* hydroxylated (101) surface of α-cristobalite SiO2, 4.9 OH nm⁻², all single silanols, reaction O-MoOCl3* + H2S → O-MoOCl2(SH)* + HCl (co-reactant's ligand exchange; following O-H* + MoOCl4 → O-MoOCl3* + HCl; the grafted Mo is bonded to one O of the surface), 1.63 nm² supercell: transition-state theory on rev-vdW-DF2//r2SCAN+rVV10 (remark: r2SCAN+rVV10 missed its lab check on barriers; the products lie above the transition state) log10 of the rate constant in s⁻¹ from the adsorbed state at 300 °C 8.5, log10 of the rate constant in s⁻¹ from the adsorbed state at 400 °C 9.0
* Si(100)-(2×1):NH2,H with one NH2 and one H per dimer and the NH2 groups aligned along one side of the row, reaction N-H* + HfCl4 → N-HfCl3* + HCl (first ligand exchange), 1.18 nm² supercell: transition-state theory on HSE06-D3(BJ)//r2SCAN+rVV10 (remark: r2SCAN+rVV10 missed its lab check on barriers; a higher saddle may lie on the way; the products lie above the transition state) log10 of the rate constant in s⁻¹ from the adsorbed state at 100 °C -1.5, log10 of the rate constant in s⁻¹ from the adsorbed state at 200 °C 1.6, log10 of the rate constant in s⁻¹ from the adsorbed state at 300 °C 3.5, log10 of the rate constant in s⁻¹ from the adsorbed state at 400 °C 4.9
* Si(001)-(2×1), bare except at the reaction site, reaction SiH2* → SiH* + H* (decomposition of an adsorbed fragment; the group's H moves to a surface Si atom that is bonded to its site) bridging neighbouring atoms of two dimers in one row (Ge and Ge), 2.36 nm² supercell: transition-state theory on r2SCAN+rVV10 (remark: this method missed its lab check on barriers; a state with two lone dangling bonds may have a lower, spin-polarized form) log10 k (k in s⁻¹) at 400 °C 5.9, log10 k (k in s⁻¹) at 600 °C 7.5, log10 k (k in s⁻¹) at 800 °C 8.6, log10 k (k in s⁻¹) at 1000 °C 9.3
* adsorbate-free InN(10-10), reaction B(C2H5)3(g) → B(C2H5)2* + C2H5* (dissociative adsorption; B(C2H5)2 goes to the N atom and C2H5 to the In atom) at two bonded surface atoms (bare In and bare N), 1.61 nm² supercell: transition-state theory on rev-vdW-DF2//r2SCAN+rVV10 (remark: r2SCAN+rVV10 missed its lab check on barriers) log10 of the rate constant in s⁻¹ from the adsorbed state at 400 °C 9.6, log10 of the rate constant in s⁻¹ from the adsorbed state at 550 °C 10.2, log10 of the rate constant in s⁻¹ from the adsorbed state at 700 °C 10.6